DFT results

Crystal; Space group; Case; Theory; Remark; Result
CH₂CHCHCO* + O* -> CHCHCHCO* + OH* on Ru (0001); -; -; r2SCAN+rVV10//rev-vdW-DF2; the same calculation in rev-vdW-DF2 missed its lab check; reaction barrier referenced to the separately adsorbed reactants 1.71 eV
indium gallium zinc oxide InGaZnO₄; #10; Fe_Ga, Ga and Zn ordered in rows, charge 0, spin 5/2, about Cs symmetry, nucleus: Zn with 4 O at 1.97 to 2.00 Å, 3.32 Å from the atom with the most spin, mean of 2 alike; r2SCAN on HSE06 geometries; the isotropic part lacks core polarization; "⁶⁷Zn Fermi contact parameter a 1.43 MHz; b(⁶⁷Zn) (hyperfine convention A∥ = a + 2b) 0.28 MHz"
methylated a-SiO₂ (SiOCH model) with 2.8 Si-CH₃ and 1.4 OH per nm²; -; reaction O-H* + CoCp2 → O-Co(C5H5)* + CpH (CoCp2 = bis(cyclopentadienyl)cobalt), lateral cell area 1.45 nm², under 10 Pa of gas; transition-state theory on optB88-vdW//r2SCAN+rVV10; "r2SCAN+rVV10 missed its lab check on sticking probabilities; a spin crossing wasn't calculated; its electronic state is in doubt; one patch of a glass that a learned potential made; the slab may have a lower form"; "log₁₀ of the net reaction rate per surface site (s⁻¹) at 150 °C, side reactions ignored -7.6; log₁₀ of the net reaction rate per surface site (s⁻¹) at 250 °C, side reactions ignored -5.4; log₁₀ of the net reaction rate per surface site (s⁻¹) at 350 °C, side reactions ignored -3.9; log₁₀ of the net reaction rate per surface site (s⁻¹) at 450 °C, side reactions ignored -2.9"
Mo; #229; unsupported 0.63-nm-thick nanosheet with (100) faces, made, slab of 4 atomic layers, ordered N adlayer (10.1 atoms/nm²) on the top surface; PBEsol on rescaled r2SCAN geometries; not checked against measurements; [E(slab + n N) − E(slab) − (n/2) E(N₂)]/n without ZPE -2.11 eV
zinc oxide ZnO; -; Si_Zn-Na_Zn associate, charge +1, atom: Na with 4 O at 2.16 to 2.26 Å, part of the defect; PBEsol ΔSCF on r2SCAN geometries; such values missed their lab check, which had only other elements; Na 1s core-level binding energy shift relative to substitutional Na on the Zn site in charge state -1 1.02 eV
Au; Fm-3m; free-standing 0.44 nm thick (110) film, 3 atomic layers; PBEsol on rescaled r2SCAN geometries; this method missed its lab check on elements' work functions; work function 5.23 eV
fluorinated (-111) surface of monoclinic HfO₂ with 18.3 F atoms per nm²; -; reaction Hf* + F* + Sn(acac)2(g) → Hf(acac)* + SnF(acac)(g) at a top Hf atom (originally bonded to already come out onto the surface, 6.3 Å from its site, and has 6 F), for a reconstructed variant of the surface, lateral cell area 1.31 nm²; ωB97M-V//r2SCAN+rVV10; "not checked against measurements; the surface has many rebuilt forms, and lower ones may exist; the surface is metastable, as it has a lower form"; energy of reaction for ligand uptake -1.23 eV
an N vacancy near the interface of pseudomorphic Al0.25Ga0.75N on GaN(0001); -; 3.5 Å into the Al0.25Ga0.75N from interface 1, the Ga face, (0001), of GaN against Al0.25Ga0.75N, at a site bonded to 1 Al + 3 Ga; TASK; "one site in one model; shallow levels aren't counted"; "q(E_F = E_VBM), GaN 3 e; stable charge state at the CBM of GaN -1 e"